DFT results

According to r2SCAN+D4, averaged at 300 K, TeI [C2/m] has a mean hole mass of 0.57 mₑ.